{"formula": "double perovskite Ba2LaIrO6", "sg": "R-3", "case": "+1.2% biaxial strain in the (0001) plane", "xc": "PET-OMat-S (machine-learned potential)", "volume [Å³ per atom]": 16}